First-principles data

Q: What does r2SCAN+rVV10 give for SiAs2Te4(201) (P42/m)?
A: The surface energy is 0.33 J/m².

Task: estimate the r²SCAN result for the (111) surface of MnCo2As (Fm-3m).
Answer: surface energy 1.80 J/m²

Task: estimate the r²SCAN result for the (121) surface of Sr2Ca(SO4)F4 (Pmma).
Answer: surface energy 0.48 J/m²

Task: estimate the r²SCAN result for TaMnGe(11-21) (P-62m).
Answer: surface energy 1.87 J/m²

Q: What does r²SCAN give for CoCu2In3(110) (Cmmm)?
A: The surface energy is 1.10 J/m².

Task: estimate the r²SCAN result for AlB2-type lutetium diboride(0001).
Answer: surface energy 3.19 J/m²

Q: What does r²SCAN give for the (011) surface of HgCdTa2O7 (Imma)?
A: The surface energy is 1.23 J/m².

Task: estimate the r²SCAN result for Sr2NiO3(110) (P42/mmc) (spin-paired calculation).
Answer: surface energy 1.06 J/m²

Q: What does PBEsol give for the (331) surface of Hf3GeSi5 (Cmcm)?
A: The surface energy is 1.65 J/m².

Task: estimate the r²SCAN result for MnIrTe(211) (F-43m).
Answer: surface energy 1.10 J/m²

Q: What does r2SCAN+rVV10 give for beryllium carbonate(01-12) (R-3)?
A: The surface energy is 0.58 J/m².

Task: estimate the r²SCAN result for the (010) surface of PtGa3 (Cmcm) (remark: perhaps lowered by a distortion).
Answer: surface energy 0.65 J/m²